Computed values

## SnCdPbTe2Se in Cm
PET-OMat-S (machine-learned potential) results
isotropic aggregate V_S: 1.399 km s⁻¹
Debye temperature Θ_D from the average sound velocity: 147.1 K

## Mg4ZnCdO6 in Pm
r²SCAN results
isotropic aggregate V_S: 4.327 km s⁻¹
Debye temperature Θ_D from the average sound velocity: 663.4 K

## Ga3InCdMgO8 in R3m
SevenNet-l3i5 (machine-learned potential) results
isotropic aggregate V_S: 3.093 km s⁻¹
Debye temperature Θ_D from the average sound velocity: 451.2 K

## CrV5Si2 in P-4m2
SevenNet-0 (machine-learned potential) results
isotropic aggregate V_S: 3.095 km s⁻¹
Debye temperature Θ_D from the average sound velocity: 444.7 K

## ZrHfGe2O8 in I-4
MACE-MPA-0 (machine-learned potential) results
isotropic aggregate V_S: 3.591 km s⁻¹
Debye temperature Θ_D from the average sound velocity: 542.5 K

## Ba4TiFeTa2O12 in I4/mmm
SevenNet-0 (machine-learned potential) results
isotropic aggregate V_S: 3.106 km s⁻¹
Debye temperature Θ_D from the average sound velocity: 426.7 K

## In2Sc2YN5 in Imm2
MACE-MPA-0 (machine-learned potential) results
isotropic aggregate V_S: 4.090 km s⁻¹
Debye temperature Θ_D from the average sound velocity: 577.4 K

## Bi2Ag2K3Cs in Pm
PET-OMat-S (machine-learned potential) results
isotropic aggregate V_S: 1.097 km s⁻¹
Debye temperature Θ_D from the average sound velocity: 107.2 K